Simulation summary

an O vacancy near the interface of SiO2 on Si0.75Ge0.25(110) strained to Si (2.6 Å into the amorphous SiO2 from interface 2, at a site bonded to 2 Si, Fermi level at the VBM of Si0.75Ge0.25, against O2 molecules) was studied in DFT-HSE06 (remark: one site in one model; not checked against measurements), where its formation energy of the defect with charge q = 0 equals 5.03 eV.